Task: estimate the HSE06 result for FrCrF6 in R-3m (ferromagnetic (10-10) planes stacked antiferromagnetically).
Answer: maximum spin magnetic moment on a single atom 1.029 μB

Q: What does PBEsol give for SrCo2O3 in Cmmm (remark: doubtful)?
A: The maximum spin magnetic moment on a single atom is 1.162 μB.

Task: estimate the HSE06 result for V2CrS4Se2 in P3m1 (+2.25% biaxial strain in the (0001) plane) (remark: doubtful: the cells may be in different spin or electronic states, so their differences needn't come from the stated change).
Answer: maximum spin magnetic moment on a single atom 1.217 μB

Q: What does HSE06 give for GaGdO3 in Cmcm?
A: The maximum spin magnetic moment on a single atom is 6.849 μB.

Q: What does rVV10 give for NiOF3 in C2/m (remark: doubtful)?
A: The maximum spin magnetic moment on a single atom is 1.896 μB.

Task: estimate the PBEsol+SOC result for Fe in Fm-3m (remark: doubtful).
Answer: maximum spin magnetic moment on a single atom 0.415 μB
Experimentally, Fe (fcc, Fm-3m) has an ordered moment of 0.7 μB (for Fe, metastable fcc phase).

Task: estimate the GAM result for PbCoS2 in P4/nmm (ferromagnetic (100) planes stacked antiferromagnetically) (remark: doubtful).
Answer: maximum spin magnetic moment on a single atom 0.721 μB

Task: estimate the HSE06+D3(BJ) result for TaCoS2 in P2_1/c (under 6 GPa pressure).
Answer: maximum spin magnetic moment on a single atom 1.295 μB

Q: What does M06-SX give for Cs2MoI6 in P-3m1 (same cell size and shape as Cs2UI6)?
A: The maximum spin magnetic moment on a single atom is 1.844 μB.

Task: estimate the HSE06 result for HgMnCl6 in C2/m.
Answer: maximum spin magnetic moment on a single atom 3.313 μB

Q: What does r2SCAN give for Mn2Hg2OF6 in Fd-3m?
A: The maximum spin magnetic moment on a single atom is 4.480 μB.

Q: What does HISS give for LaNd2SnO in P4/mmm ((001) biaxial strain, ε = -1%) (remark: doubtful: the cells may be in different spin or electronic states, so their differences needn't come from the stated change)?
A: The maximum spin magnetic moment on a single atom is 3.001 μB.

Q: What does PBEsol+SOC give for VTe in Cmcm ((001) biaxial strain, ε = -2%)?
A: The maximum spin magnetic moment on a single atom is 2.035 μB and the largest magnitude of the atomic orbital moment μL is 0.006 μB.

Q: What does TPSS give for Fe2P2O7 in C2/m (uniaxial [010] strain of +0.5%)?
A: The maximum spin magnetic moment on a single atom is 3.626 μB.

Q: What does PBEsol give for Rb2CuCrCl6 in P-3m1 (120° spiral spin structure)?
A: The maximum spin magnetic moment on a single atom is 2.607 μB and the relative energy (ferromagnetic start = 0) is -1.219 meV per Cr atom.

Task: estimate the PBEsol result for Mg4MnCd3S4Te4 in Cm (+4.5% uniaxial strain along [010]).
Answer: maximum spin magnetic moment on a single atom 4.223 μB, strain energy Es 6.577 meV atom⁻¹ and uniaxial stress (+ tensile, − compressive) 1.672 GPa